β-N4Si3, complex formed by a carbon substitutional on nitrogen and a carbon substitutional on silicon, charge +2, spin 1/2, on the N site with 3 Si at a mean 1.73 Å, about Cs symmetry, nucleus: Si with 4 N at 1.71 to 1.80 Å, 4.1 Å from the atom with the most spin, mean of 2 alike
functional: hybrid DFT (HSE06)
Voronoi spin population of the atom: 0.005 electrons
l = 0 projected spin population in the atom's PAW sphere: 0.001 electrons
local p-channel spin population (PAW-sphere projection): 0.003 electrons
d-projected spin magnetization within the atom's PAW sphere: 0.001 electrons

diamond cubic Si (Fd-3m), interstitial silicon, charge +1, spin 1/2, about C3v symmetry, nucleus: Si with 4 Si at 2.38 to 2.39 Å, 2.79 Å from the atom with the most spin
functional: hybrid DFT (HSE06)
remark: this charge is never the stable one
Voronoi spin population of the atom: 0.013 electrons
l = 0 projected spin population in the atom's PAW sphere: 0.010 electrons
local p-channel spin population (PAW-sphere projection): -0.001 electrons
d-projected spin magnetization within the atom's PAW sphere: 0.001 electrons